DFT results

With PBEsol, we obtain for a neutral Ag-on-Au antisite in Au3Ag7Sn (space group P3m1) (33-atom cell) a density of states within about 0.4 eV of the Fermi level of 0.286 states/eV per atom.
Calculations on the neutral Ru self-interstitial in Zr₂RuGe₂ (space group P4/mbm, No. 127) (30-atom supercell) with r2SCAN+rVV10 yield a density of states within about 0.4 eV of the Fermi level of 0.413 states/eV per atom.
With HSE12s, we obtain for a neutral Ag antisite on the Sc site in Sc₂AgGa (space group P4/mmm, No. 123) (32-atom supercell) a density of states within about 0.4 eV of the Fermi level of 0.504 states/eV per atom.
With PBEsol, we obtain for a Sn substitutional on Al in AuAl (space group P3̄1m, No. 162) (1-in-18 replacement) a density of states within about 0.4 eV of the Fermi level of 0.207 states/eV per atom.
With TM, we obtain for Sc4Si3 (space group I-43d) a density of states within about 0.4 eV of the Fermi level of 0.501 states/eV per atom.
Calculations on a neutral H interstitial in Y8Sn5Bi (space group I-4) (28-atom cell) with r²SCAN yield a density of states within about 0.4 eV of the Fermi level of 0.551 states/eV per atom.
Calculations on Sc₄SnBiN₂ (space group P6̄m2, No. 187) with BEEF-vdW yield a density of states within about 0.4 eV of the Fermi level of 0.456 states/eV per atom.
With r²SCAN, we obtain for a Fe substitutional on Al in NbRu₂Al (space group Fm3̄m, No. 225) (1-in-8 replacement) a density of states within about 0.4 eV of the Fermi level of 0.127 states/eV per atom, a spin polarisation near the Fermi level of -17.53 %, a net spin moment of the cell of 4.718 μB and a largest spin moment on one atom of 3.494 μB.
Calculations on a Pt substitutional on Ni (site 3 of 4) in PdNi₇ (space group P4/mmm, No. 123) (Pt doping level: 7.14%) with BEEF-vdW yield a density of states within about 0.4 eV of the Fermi level of 1.441 states/eV per atom, a spin polarisation near the Fermi level of -64.68 %, a net spin moment of the cell of 9.067 μB and a largest spin moment on one atom of 0.690 μB.
With r²SCAN, we obtain for U2Ru2Sn (space group P4/mbm) a density of states within about 0.4 eV of the Fermi level of 1.829 states/eV per atom.
With PBEsol, we obtain for a neutral Ca monovacancy in CaLaPd₂As₂ (space group P3̄m1, No. 164) (24-atom supercell) a density of states within about 0.4 eV of the Fermi level of 0.524 states/eV per atom.
Calculations on La₈Ir₃Te₄Se (space group R3̄m, No. 166) with HSE06 yield a density of states within about 0.4 eV of the Fermi level of 0.574 states/eV per atom.
With r2SCAN+rVV10, we obtain for NiAuSn₈Sb₁₀ (space group Cmmm, No. 65) a density of states within about 0.4 eV of the Fermi level of 0.521 states/eV per atom.
Calculations on LaPd₄ZnAl₂ (space group R3̄m, No. 166) with BLYP yield a density of states within about 0.4 eV of the Fermi level of 0.460 states/eV per atom.
Calculations on a H substitutional on O (next to 1 Cu) in dicalcium cuprate (Ca₂CuO₃) (space group Immm, No. 71) (H doping level: 6.67%) with PBEsol yield a density of states within about 0.4 eV of the Fermi level of 0.174 states/eV per atom.
With HISS, we obtain for a Zn substitutional on Al in IrAl₂O₆ (space group P4₂/mnm, No. 136) (1-in-8 replacement) (remark: doubtful: the cell isn't fully relaxed) a density of states within about 0.4 eV of the Fermi level of 0.176 states/eV per atom.
Calculations on Ni₅SiS₂ (space group I4/mmm, No. 139) with rev-vdW-DF2 yield a density of states within about 0.4 eV of the Fermi level of 0.587 states/eV per atom.
With MS-PBEl, we obtain for Te substituting for P in SrAuP (space group Pmmm) (12.5% Te) a density of states within about 0.4 eV of the Fermi level of 0.213 states/eV per atom.
Calculations on Ti₄PdS₈ (space group C2/m, No. 12) with HISS yield a density of states within about 0.4 eV of the Fermi level of 0.149 states/eV per atom.
Calculations on a neutral Te vacancy (site 2 of 3) in HfPt3Se5Te3 (space group P3m1) (36-atom cell) with rVV10 yield a density of states within about 0.4 eV of the Fermi level of 0.421 states/eV per atom.
Calculations on a neutral Te monovacancy (site 2 of 2) in La₈PtAs₃Te₄ (space group R3̄m, No. 166) (32-atom supercell) with r²SCAN yield a density of states within about 0.4 eV of the Fermi level of 0.694 states/eV per atom.
Calculations on a Cd substitutional on Ga in Ti₄GaN₂ (space group Cmcm, No. 63) (1-in-6 replacement) with r2SCAN+SOC yield a density of states within about 0.4 eV of the Fermi level of 0.446 states/eV per atom.
With mBEEF, we obtain for a neutral Ag monovacancy in MgAg₂Ga₅ (space group Pbam, No. 55) (32-atom supercell) a density of states within about 0.4 eV of the Fermi level of 0.315 states/eV per atom.
With r²SCAN, we obtain for a neutral Y vacancy in Mg3Y3AgZn2 (space group P31m) (27-atom cell) a density of states within about 0.4 eV of the Fermi level of 0.764 states/eV per atom.
Calculations on a neutral Pt monovacancy (site 2 of 2) in Ti₂MnPt₂CuAl₂ (space group P4̄m2, No. 115) (32-atom supercell) with r2SCAN+SOC yield a density of states within about 0.4 eV of the Fermi level of 0.382 states/eV per atom.
With HSE06, we obtain for a neutral O monovacancy (6-fold site) in Ba₃GaO₅ (space group I4/mcm, No. 140) (36-atom supercell) a density of states within about 0.4 eV of the Fermi level of 0.449 states/eV per atom.
Calculations on Ti₂NbZn (space group P4/mmm, No. 123) with mBEEF yield a density of states within about 0.4 eV of the Fermi level of 0.996 states/eV per atom.
Calculations on neutral H in an interstitial position in Au₄Cu (space group C2/m, No. 12) (30-atom supercell) with PBEsol yield a density of states within about 0.4 eV of the Fermi level of 0.277 states/eV per atom.
With MS2, we obtain for Cs2PbPdCl6 (space group Fm-3m) a density of states within about 0.4 eV of the Fermi level of 0.369 states/eV per atom.
Calculations on a neutral N monovacancy in Zr₆N₂O (space group Pnnm, No. 58) (36-atom supercell) with PBEsol yield a density of states within about 0.4 eV of the Fermi level of 0.698 states/eV per atom.
Calculations on a Ni substitutional on Pt in Ir₃Pt (space group C2/m, No. 12) (1-in-9 replacement) with r²SCAN yield a density of states within about 0.4 eV of the Fermi level of 1.056 states/eV per atom.
Calculations on a neutral B-on-Ga antisite (3-fold site) in GaB3N2P2 (space group Cm) (32-atom cell) with HSEsol yield a density of states within about 0.4 eV of the Fermi level of 0.099 states/eV per atom.